Computed values

wurtzite InP (P63mc) by AFQMC on cohesion (with the RPA's size correction) -> AFQMC atomization energy per atom 3.40 eV/atom, proportion of the cohesion energy arising from correlation effects 48 %; vs experimental value: InP (F-43m): cohesive energy 3.36 eV per atom (atomisation enthalpy)
KAlSiSe4 (I222) by AFQMC on cohesion (with the RPA's size correction) -> AFQMC atomization energy per atom 3.86 eV/atom, proportion of the cohesion energy arising from correlation effects 38 %
Mg2SiO4 (Cmc21) by AFQMC on cohesion (with the RPA's size correction) -> AFQMC atomization energy per atom 5.62 eV/atom, proportion of the cohesion energy arising from correlation effects 32 %
BeCN2 (Pnma) by AFQMC on cohesion (with the RPA's size correction) -> AFQMC atomization energy per atom 5.74 eV/atom, proportion of the cohesion energy arising from correlation effects 35 %
Li5InO4 (Pmmn) by AFQMC on cohesion (with the RPA's size correction) -> AFQMC atomization energy per atom 4.11 eV/atom, proportion of the cohesion energy arising from correlation effects 38 %
ordered Ba0.75Ca0.25O (Amm2) by AFQMC on cohesion (with the RPA's size correction) -> AFQMC atomization energy per atom 5.10 eV/atom, proportion of the cohesion energy arising from correlation effects 39 %
NaLiMg3S4 (P3m1) by AFQMC on cohesion (with the RPA's size correction) -> AFQMC atomization energy per atom 3.78 eV/atom, proportion of the cohesion energy arising from correlation effects 28 %
Ag2BiIO6 (C2/m) by AFQMC on cohesion (with the RPA's size correction) -> AFQMC atomization energy per atom 3.14 eV/atom, proportion of the cohesion energy arising from correlation effects 76 %
Cu2S (Cmc21) by AFQMC on cohesion (with the RPA's size correction) -> AFQMC atomization energy per atom 3.61 eV/atom, proportion of the cohesion energy arising from correlation effects 55 %; vs experimental value: Cu2S (phase not stated): cohesive energy 3.55 eV per atom (heats of formation)
Mg3GaN3 (P2/m) by AFQMC on cohesion (with the RPA's size correction) -> AFQMC atomization energy per atom 4.00 eV/atom, proportion of the cohesion energy arising from correlation effects 44 %
Rb2HgP (R-3m) by AFQMC on cohesion (with the RPA's size correction) -> AFQMC atomization energy per atom 1.75 eV/atom, proportion of the cohesion energy arising from correlation effects 68 %
Be2C (Fm-3m) by AFQMC on cohesion (with the RPA's size correction) -> AFQMC atomization energy per atom 5.18 eV/atom, proportion of the cohesion energy arising from correlation effects 26 %; vs experimental value: cohesive energy 5.12 eV per atom (cubic, atomization energy from thermochemical data at 298 K)
Ge2O(BO3)2 (C2) by AFQMC on cohesion (with the RPA's size correction) -> AFQMC atomization energy per atom 5.70 eV/atom, proportion of the cohesion energy arising from correlation effects 33 %
Be2SiON2 (I-4m2) by AFQMC on cohesion (with the RPA's size correction) -> AFQMC atomization energy per atom 5.95 eV/atom, proportion of the cohesion energy arising from correlation effects 30 %
PbGe2O6 (P-31m) by AFQMC on cohesion (with the RPA's size correction) -> AFQMC atomization energy per atom 4.69 eV/atom, proportion of the cohesion energy arising from correlation effects 49 %
B2CO (Pmn21) by AFQMC on cohesion (with the RPA's size correction) -> AFQMC atomization energy per atom 6.61 eV/atom, proportion of the cohesion energy arising from correlation effects 27 %